| Formula | Space group | Case | Functional | Result |
|---|---|---|---|---|
| CdCs2AsH | P21/m, No. 11 | - | HSE12s | calculated smallest direct gap 2.095 eV; median photon energy hν for optical transitions 4.244 eV |
| Pb5SO8 | P21/c | +2% biaxial strain in the (001) plane | PBEsol | maximum first-shell bond length around sulfur 1.502 Å; ε_zz (z normal to the (001) plane) -1.624 % |
| CN2OTe2 | P212121 | - | N12-SX | calculated energy band gap 0.91 eV |
| TiTa2Mo5 | I4/mmm | -0.8% uniaxial strain along [110] | PBEsol | average DOS within approximately ±0.2 eV of the Fermi level 0.740 states/eV per atom; elastic strain energy 0.609 meV atom⁻¹; axial stress under uniaxial loading (tensile positive) -1.545 GPa |
| In4B2P3As3 | P3m1 | - | GAM | bulk modulus B_0 60 GPa |
| RhN2 | Pnnm, No. 58 | -0.8% uniaxial deformation along [010] | r2SCAN | average DOS within approximately ±0.2 eV of the Fermi level 0.534 states/eV per atom; elastic strain energy 1.337 meV atom⁻¹; axial stress under uniaxial loading (tensile positive) -5.317 GPa |
| Mg4La3Sr | Cmmm, No. 65 | - | PBEsol | volume 31.0 Å³/atom |
| PdFeSb | P4/nmm, No. 129 | - | revTPSS | reflectance R at λ = 589 nm 52.75 %; refractive index at a wavelength of 589 nm 2.725; extinction coefficient κ (λ = 589 nm) 3.032; refractive index at a wavelength of 193 nm 1.325; extinction coefficient κ (λ = 193 nm) 2.143 |
| Al2In5P5As2 | Imm2, No. 44 | - | HSE06 | calculated energy band gap 1.54 eV |
| K2TeI2Br2 | Pmmn, No. 59 | - | PET-OMAD-S (machine-learned potential) | transverse sound velocity v_t of the polycrystalline aggregate 1.282 km/s; Debye temperature derived from elastic moduli 126.0 K |
| Cu2Ge | P4/nmm, No. 129 | - | SevenNet-l3i5 (machine-learned potential) | formation energy per atom 0.03 eV per atom |
| Sc2PSb | P63/mmc | - | PET-OMat-S (machine-learned potential) | softest optical mode frequency at q = 0 (negative if unstable) 75.55 cm⁻¹ |